Simulation summary

compound  case  method  remark  largest Cl-Si bond length inside the adsorbate [angstrom]
SiCl4 on Si-terminated MnP-type RhSi(011) (cell axes b < a < c) pre-covered with 10.1 F/nm²  supercell area of 1.58 nm²  rev-vdW-DF2  the surface itself rearranges; the layer rearranges into a lower form than its reference; the layer has a lower arrangement that the search missed; may include a further rebuilding of the surface  2.09